PBE gives VMnN2 (R-3m) (ε = -3% along [11-20], all other strain components zero) a near-Fermi-level density of states (DOS, window half-width ≈ 0.2 eV) of 0.696 states/eV per atom, a Fermi-surface average of v_F of 3.612 10⁵ m/s, an electron spin polarization in an energy window around E_F of 7.13 %, a largest local spin magnetic moment μ_spin of 2.477 μB, an energy difference ΔE with respect to the unstrained lattice of 11.74 meV atom⁻¹ and a uniaxial stress (tension positive) of -14.61 GPa. PBE predicts that IrLiF6 (R-3) has a near-Fermi-level density of states (DOS, window half-width ≈ 0.2 eV) of 0.794 states/eV per atom, an electron spin polarization in an energy window around E_F of -100 % and a largest local spin magnetic moment μ_spin of 0.879 μB.